First-principles data

r2SCAN with HSE06 band edges predicts that a Ti substitutional on Zr in polar orthorhombic ZrO$_{2}$ (remark: this method missed its lab check) has a lowest stable charge of -2 e. HSE06 predicts that a Si substitutional on Hf in monoclinic HfO$_{2}$ has a lowest stable charge of -2 e. DD-RSH-CAM gives the F interstitial in Si$_{2}$CN$_{4}$ (Aea2, #41) (remark: a lower state may be missing; this method missed its lab check) a lowest stable charge of -1 e. HSE06 predicts that a Mg substitutional on Si in 4H-SiC (P6$_{3}$mc, #186) (on the 2a site with 4 C neighbours at a mean 1.88 Å) (remark: a lower state may be missing) has a lowest stable charge of -2 e. HSE06 gives substitutional Ni in diamond (C) (remark: this method missed its lab check) a lowest stable charge of -2 e. HSE06 predicts that Mo on Al's site in Al7BN8 (Cm) (an ordered alloy, on the 4b site with 4 N neighbours at a mean 1.90 Å) (remark: a charge may not be stable; a further charge may be stable; the carriers may be the host's own) has a lowest stable charge of -3 e. HSE06 gives H on O's site in hexagonal La2O3 (P-3m1) (on the 1a site with 6 La + 6 O neighbours at a mean 2.94 Å) (remark: a further charge may be stable; this method missed its lab check) a lowest stable charge of 0.00 e. HSE06 gives a Sn substitutional on Ti in rutile TiO$_{2}$ (P4$_{2}$/mnm, #136) a lowest stable charge of 0.00 e. r2SCAN with HSE06 band edges gives a Si substitutional on Se in ZnSe (remark: a further charge may be stable) a lowest stable charge of -2 e. r2SCAN with HSE06 band edges predicts that a Cu substitutional on Si in ordered Ge$_{0.25}$Si$_{0.75}$ (P$\bar{4}$m2, #115) (an ordered alloy, on the 2g site with 2 Si + 2 Ge neighbours at a mean 2.38 Å) (remark: a charge may not be stable; this method missed its lab check) has a lowest stable charge of -2 e. r2SCAN with HSE06 band edges gives a Re substitutional on Ga in GaN (remark: a further charge may be stable) a lowest stable charge of 0.00 e. r2SCAN with HSE06 band edges predicts that a Ni substitutional on In in ordered In$_{0.125}$Al$_{0.875}$N (Cm, #8) (an ordered alloy) (remark: this method missed its lab check) has a lowest stable charge of -1 e. r2SCAN with HSE06 band edges predicts that the Cr interstitial in B20 RuSi (remark: a lower state may be missing; a further charge may be stable; this method missed its lab check) has a lowest stable charge of 1 e. HSE06 predicts that a Ti substitutional on Zr in ordered Hf$_{0.5}$Zr$_{0.5}$O$_{2}$ (Cmmm, #65) (remark: a charge may not be stable; the carriers may be the host's own; a further charge may be stable; this method missed its lab check) has a lowest stable charge of -2 e. r2SCAN+rVV10 with HSE06 band edges predicts that a Ge substitutional on Se in gamma-InSe (R3m, #160) (on the 3a site with 3 In neighbours at a mean 2.65 Å) (remark: a further charge may be stable; a charge may not be stable) has a lowest stable charge of -2 e. DD-RSH-CAM gives an Er substitutional on Al in corundum (Al$_{2}$O$_{3}$) a lowest stable charge of -2 e. HSE06 gives a Ru substitutional on Ga in GaAs (remark: a charge may not be stable) a lowest stable charge of -1 e. HSE06 gives a La substitutional on Sn in rutile SnO$_{2}$ (P4$_{2}$/mnm, #136) (remark: a lower state may be missing; a further charge may be stable; not checked against measurements) a lowest stable charge of -1 e. HSE06 gives As on In's site in zinc-blende InSb (F-43m) (remark: this method missed its lab check) a lowest stable charge of 0.00 e. DD-RSH-CAM predicts that a Co substitutional on Ba in tetragonal BaTiO$_{3}$ (remark: the perfect host is probably unstable at 0 K; a further charge may be stable; this method missed its lab check) has a lowest stable charge of -1 e. HSE06 predicts that a Sn substitutional on Y in beta-YF$_{3}$ (remark: the carriers may be the host's own; a charge may not be stable; this method missed its lab check) has a lowest stable charge of -3 e. DD-RSH-CAM predicts that Br on N's site in α-Si3N4 (P31c) (on the 6c site with 3 Si neighbours at a mean 1.73 Å) (remark: a further charge may be stable; the carriers may be the host's own; a charge may not be stable) has a lowest stable charge of -4 e. DD-RSH-CAM predicts that the As interstitial in ordered PbZr$_{0.5}$Ti$_{0.5}$O$_{3}$ (R3m, #160) (remark: a lower state may be missing; the guest may have taken a host atom's site; a further charge may be stable; this method missed its lab check) has a lowest stable charge of -3 e. HSE06 predicts that Zn on Cu's site in Cu2O (Pn-3m) (remark: a charge may not be stable; this method missed its lab check) has a lowest stable charge of -1 e.